First-principles data

With r2SCAN meta-GGA, we obtain for PdPtTe₄ (No. 29) a calculated bandgap energy of 0.00 eV.
With GLLB-SC, we obtain for C₂HgN₂Se₂ (No. 12) (P = 1 GPa) a calculated bandgap energy of 3.03 eV.
With r2SCAN meta-GGA, we obtain for La₂Ni₄RhB₄ (No. 69) a calculated bandgap energy of 0.00 eV.
With DFT (PBEsol), we obtain for La₂CoNiCu₂Si₄ (No. 99) ((110) in-plane biaxial strain of -1.5%) a calculated bandgap energy of 0.00 eV.
With TPSS, we obtain for hexagonal close-packed elemental tantalum a calculated bandgap energy of 0.00 eV. In experiments on Ta (phase not stated), the band gap is 0 eV (a metal, no gap).
Calculations on Nb₂Ti₄Ta₃ (No. 164) with DFT-LDA yield a calculated bandgap energy of 0.00 eV.
With SCAN0, we obtain for Al₃AuO₆ (No. 2) (P = 4 GPa) a calculated bandgap energy of 4.67 eV.
Calculations on FePd₄Ni₄ (No. 12) ((100) in-plane biaxial strain of +1%) with HSE06 hybrid DFT yield a calculated bandgap energy of 0.00 eV.
Calculations on Y₃Sc₃Al₂N₈ (No. 160) (under uniaxial strain of -1.5% in the [11̄00] direction) with r2SCAN meta-GGA yield a calculated bandgap energy of 0.49 eV.
Calculations on Mg₂CdZnTe₄ (No. 6) with HSE06 hybrid DFT yield a calculated bandgap energy of 2.15 eV.
With r2SCAN meta-GGA, we obtain for V₄TaC₅ (No. 87) a calculated bandgap energy of 0.00 eV.
With HSE06 hybrid DFT, we obtain for Zn₂OCl₂ (No. 70) a calculated bandgap energy of 3.97 eV.
With sX-LDA, we obtain for K₅CuBi₂ (No. 166) a calculated bandgap energy of 0.32 eV.
Calculations on C₆H₁₂N₂S₄ (No. 2) with MN15 yield a calculated bandgap energy of 3.12 eV.
With MN15-L, we obtain for perovskite-type Mn₄C (No. 221) (under uniaxial strain of +3.6% in the [001] direction) a calculated bandgap energy of 0.00 eV.
With N12, we obtain for Co₅Ni₂ (No. 12) a calculated bandgap energy of 0.00 eV.